First-principles data

With r²SCAN+rVV10, we obtain for MnVC2 [P-6m2] a D(E) averaged from about 0.4 eV below to about 0.4 eV above E$_{F}$ of 0.380 states/eV per atom.